Calculated properties

Task: estimate the harmonic transition-state theory on optB88-vdW//rev-vdW-DF2 result for the reaction CNH* → NH* + C* on Si-terminated hexagonal MoSi2(10-11) (remark: the same calculation in rev-vdW-DF2 missed its lab check on barriers).
Answer: log10 of the forward rate constant in s⁻¹ (200 °C) -0.6, log10 of the forward rate constant in s⁻¹ (300 °C) 1.9, log10 of the forward rate constant in s⁻¹ (400 °C) 3.6 and log10 of the backward rate constant in s⁻¹ (300 °C, per site at unit coverages) -4.1

Q: What does harmonic transition-state theory on optB88-vdW//rev-vdW-DF2 give for the reaction NH* → H* + N* on Mo(111) (remark: the same calculation in rev-vdW-DF2 missed its lab check on barriers)?
A: The log10 of the forward rate constant in s⁻¹ (200 °C) is 6.0, the log10 of the forward rate constant in s⁻¹ (300 °C) is 7.3, the log10 of the forward rate constant in s⁻¹ (400 °C) is 8.2 and the log10 of the backward rate constant in s⁻¹ (300 °C, per site at unit coverages) is 2.8.

Task: estimate the harmonic transition-state theory on optB88-vdW//rev-vdW-DF2 result for dissociation of adsorbed SiBr2I2 into SiBrI2* and Br* on Si-terminated t-WSi2(112) (tetragonal) (remark: the same calculation in rev-vdW-DF2 missed its lab check on barriers; an adsorbate has partly split; a pose with a barely broken bond is lower).
Answer: log10 of the forward rate constant in s⁻¹ (200 °C) 10.7, log10 of the forward rate constant in s⁻¹ (300 °C) 11.0 and log10 of the forward rate constant in s⁻¹ (400 °C) 11.2

Q: What does harmonic transition-state theory on rev-vdW-DF2 give for C6* chain cleavage to CCCCC* and C* on Ir(211) (chain-C6: a chain of bare carbon atoms) (remark: this method missed its lab check on barriers; a much lower path may exist)?
A: The log10 of the forward rate constant in s⁻¹ (200 °C) is 0.8, the log10 of the forward rate constant in s⁻¹ (300 °C) is 3.2, the log10 of the forward rate constant in s⁻¹ (400 °C) is 4.8 and the log10 of the backward rate constant in s⁻¹ (300 °C, per site at unit coverages) is -0.8.

Task: estimate the harmonic transition-state theory on r²SCAN+rVV10//rev-vdW-DF2 result for the reaction cyclo[C(CH2CH3)(SiH)CHCHCHCH]* → (EtCp)* + SiH* on Ni/Si-terminated NiSi(111) (remark: the same calculation in rev-vdW-DF2 missed its lab check on barriers; the surface itself rearranges).
Answer: log10 of the forward rate constant in s⁻¹ (200 °C) 7.3, log10 of the forward rate constant in s⁻¹ (300 °C) 8.4 and log10 of the forward rate constant in s⁻¹ (400 °C) 9.1

Task: estimate the harmonic transition-state theory on r²SCAN+rVV10//rev-vdW-DF2 result for the elementary step Al(C2H5)3Cl* → Al(C2H5)2Cl* + C2H5* on CoAl(110) with mixed Al/Co termination (remark: the same calculation in rev-vdW-DF2 missed its lab check on barriers; close to its periodic image, so may depend on the cell's size; the barrier may be too low, as DFT didn't follow the whole path; the slab's lower magnetic state isn't used).
Answer: log10 of the forward rate constant in s⁻¹ (200 °C) 12.1, log10 of the forward rate constant in s⁻¹ (300 °C) 12.3, log10 of the forward rate constant in s⁻¹ (400 °C) 12.4 and log10 of the backward rate constant in s⁻¹ (300 °C, per site at unit coverages) 4.8

Task: estimate the harmonic transition-state theory on rev-vdW-DF2 result for the reaction RhCl(CO)* → RhCl* + CO* on Rh(211) (remark: this method missed its lab check on barriers).
Answer: log10 of the forward rate constant in s⁻¹ (200 °C) 10.1, log10 of the forward rate constant in s⁻¹ (300 °C) 10.6, log10 of the forward rate constant in s⁻¹ (400 °C) 11.0 and log10 of the backward rate constant in s⁻¹ (300 °C, per site at unit coverages) 9.1

Q: What does harmonic transition-state theory on optB88-vdW//rev-vdW-DF2 give for the reaction IrI2* → IrI* + I* on Si-terminated IrSi(011) (axes b < a < c) (remark: the same calculation in rev-vdW-DF2 missed its lab check on barriers)?
A: The log10 of the forward rate constant in s⁻¹ (200 °C) is 9.7, the log10 of the forward rate constant in s⁻¹ (300 °C) is 10.1, the log10 of the forward rate constant in s⁻¹ (400 °C) is 10.4 and the log10 of the backward rate constant in s⁻¹ (300 °C, per site at unit coverages) is 10.8.